First-principles data

With transition-state theory with Eckart tunneling on ωB97M-V//ωB97X-D3(BJ), we obtain for the gas-phase reaction Hf(CH3O)(MeCp)2(CH3) + B(OH)(OSiH3)2 → Hf(OB(OSiH3)2)(CH3O)(MeCp)(CH3) + MeCpH (second reactant: a molecular model of boron's hydroxyl; surface modeled: silica; MeCpH: 1-methylcyclopentadiene) (remark: not checked against measurements; part of the path wasn't followed, so the barrier may be higher) a log₁₀ of the rate coefficient in cm³ molecule⁻¹ s⁻¹ at 100 °C in the high-pressure limit of -25.6, a log₁₀ of the rate coefficient in cm³ molecule⁻¹ s⁻¹ at 200 °C in the high-pressure limit of -23.8, a log₁₀ of the rate coefficient in cm³ molecule⁻¹ s⁻¹ at 300 °C in the high-pressure limit of -22.6 and a log₁₀ of the rate coefficient in cm³ molecule⁻¹ s⁻¹ at 400 °C in the high-pressure limit of -21.7.

Calculations on the homogeneous gas reaction in which HfF4 and Si2H6 swap ligands to yield HfHF3 and SiH3SiH2F with transition-state theory with Eckart tunneling on PW6B95-D3(BJ)//ωB97X-D3(BJ) (remark: not checked against measurements) yield a log₁₀ of the rate coefficient in cm³ molecule⁻¹ s⁻¹ at 100 °C in the high-pressure limit of -25.9, a log₁₀ of the rate coefficient in cm³ molecule⁻¹ s⁻¹ at 200 °C in the high-pressure limit of -23.4, a log₁₀ of the rate coefficient in cm³ molecule⁻¹ s⁻¹ at 300 °C in the high-pressure limit of -21.8 and a log₁₀ of the rate coefficient in cm³ molecule⁻¹ s⁻¹ at 400 °C in the high-pressure limit of -20.6.